Computed values

compound & symmetry & method & equilibrium volume V0 from ML force field relaxation only (no DFT relaxation) [A^3/atom] & energy of formation ΔEf from a machine-learned interatomic potential at the geometry optimized with that potential rather than DFT [eV atom⁻¹] & ML-potential decomposition energy (negative if stable, structure relaxed by the potential and not by DFT) [meV per atom] \\
\hline
LaMgAlB3 & P4/mmm, no. 123 & a learned potential, on a structure that the potential relaxed and DFT didn't & 15.38 & -0.383 & 93 \\